Computed values

Within hybrid DFT (HSE06), H-decorated O vacancy near the interface of amorphous HfO2 on amorphous SiO2 (2.7 Å from interface 1 on the amorphous HfO2 side) (remark: one site in one model; includes a wider rearrangement of the stack; a lower structure may be missing; the passivant doesn't stay bonded at the defect; a nearby site is lower; a lower state of another sort isn't counted; not checked against measurements) is found to have a binding energy (positive if bound) relative to a free H atom (Fermi level at the VBM of amorphous HfO2) of 4.93 eV.
Within rev-vdW-DF2, one Al adatom on graphene stretched biaxially by 3% (remark: the same calculation in r2SCAN+rVV10 missed its lab check on metal adatoms) is found to have an adsorption energy from the free atom (negative if bound) of -1.343 eV.